First-principles data

## WNbS2Te2 in P3m1, V_{Te} (q = 0) defect (next to 3 Nb), 24-site supercell
PBE+D3(BJ) results
average outward breathing displacement of the defect's nearest neighbours: 0.130 Å
maximum host-atom displacement: 0.301 Å

## VFeLiO4 in Cmcm
MACE-MPA-0 (machine-learned potential) results
volume per atom: 11.8 A^3/atom

## Mo2SeTe3 in P3m1, Sb_{Te} defect (site 6 of 6), 1 out of 18
DFT-r2SCAN results
remark: doubtful: the moment doesn't fit the electron count, so bands are partly filled on this k-mesh
net magnetic moment of the simulation cell (spin only): 0.618 μB
maximum spin magnetic moment on a single atom: 0.062 μB

## VWGe2Si2 in Amm2, neutral Ge-on-V antisite, 36-atom cell
DFT-PBE results
electronic density of states near the Fermi level (within about 0.4 eV): 0.338 states/eV per atom

## MoWO6 in P21/m, N_{O} defect (site 2 of 6), doped with 8.33% nitrogen
DFT-r2SCAN results
net magnetic moment of the simulation cell (spin only): 1 μB
maximum spin magnetic moment on a single atom: 0.550 μB

## PbSnO2 in P4mm
rev-vdW-DF2 results
a: 3.921 Å
c-axis length: 4.937 Å
crystal density: 7.831 g cm⁻³
average nearest-neighbor distance ⟨d_NN⟩: 2.259 Å
mean interlayer spacing ⟨d⟩: 4.937 Å

## VW2N3 in Amm2, neutral W vacancy (site 1 of 2), 30-atom cell, from the pure elements
DFT-r2SCAN results
defect formation energy: -2.56 eV

## Sn2TiS4Se2 in P3m1, Ti_{i} (q = 0) defect, 36-site supercell
r2SCAN+D3(BJ) results
remark: doubtful: the moment doesn't fit the electron count, so bands are partly filled on this k-mesh
net magnetic moment of the simulation cell (spin only): 0.624 μB
maximum spin magnetic moment on a single atom: 0.197 μB